According to PBEsol, Co8Ga (I4/mmm) has a DOS near EF (about ±0.2 eV) of 1.010 states/eV per atom, a spin polarisation of the electronic states near the Fermi level of -60.33 % and a largest local magnetic moment (spin contribution) of 1.457 μ_B.
According to WC, TaNbCo4Al2 (P4/mmm) has a DOS near EF (about ±0.2 eV) of 0.429 states/eV per atom, a spin polarisation of the electronic states near the Fermi level of 23.89 % and a largest local magnetic moment (spin contribution) of 0.915 μ_B.
At the PBEsol level, Ti3Nb3Pb2 (R32) shows a DOS near EF (about ±0.2 eV) of 1.548 states/eV per atom, a spin polarisation of the electronic states near the Fermi level of 0.61 % and a largest local magnetic moment (spin contribution) of 0.055 μ_B.
According to r2SCAN, MgNi4Sb2 (R-3m) has a DOS near EF (about ±0.2 eV) of 0.598 states/eV per atom.